bixbyite indium oxide [Ia-3], indium vacancy adjacent to magnesium replacing indium (VIn–MgIn), charge 0, spin 1, on the In site with 6 O at a mean 2.18 Å and the In site with 6 O at a mean 2.19 Å, about C1 symmetry, nucleus: In with 5 O at 2.09 to 2.16 Å, 3.71 Å from the atom with the most spin; r2SCAN on HSE06 geometries (remark: the isotropic part lacks core polarization); Fermi contact hyperfine parameter a of ¹¹⁵In -9.97 MHz; anisotropic ¹¹⁵In hyperfine interaction constant b (A∥ = a + 2b) 0.72 MHz
InGaZnO4 [P2/m], Hf on In's site next to interstitial O, Ga and Zn ordered in rows, charge 0, spin 1/2, on the In site with 6 O at a mean 2.19 Å, about Cs symmetry, nucleus: In with 6 O at 2.13 to 2.28 Å, 3.04 Å from the atom with the most spin, mean of 2 alike; r2SCAN on HSE06 geometries (remark: this charge is never the stable one; the isotropic part lacks core polarization); Fermi contact hyperfine parameter a of ¹¹⁵In -12.1 MHz; anisotropic ¹¹⁵In hyperfine interaction constant b (A∥ = a + 2b) -0.25 MHz